Computed values

Calculations on ZnMgTeSe (R3m) with optB88-vdW (remark: doubtful: it includes the strain energy of another functional's geometry) yield an energy of mixing from MgZnSe2 and MgZnTe2 in the R3m structure of 75.44 meV/atom.

With optB88-vdW, we obtain for Zn2Mg2TeSe3 (R3m) (remark: doubtful: it includes the strain energy of another functional's geometry) an energy of mixing from MgZnSe2 and MgZnTe2 in the R3m structure of 43.54 meV/atom.